ordered Mg0.25Hg0.25Zn0.5Te (P3m1, no. 156)
functional: TASK
CBM effective mass: 0.14 m₀

Cr3Ga (Fm-3m)
functional: HSE06
lowest ω_opt(Γ) (< 0 if imaginary): 168.3 cm-1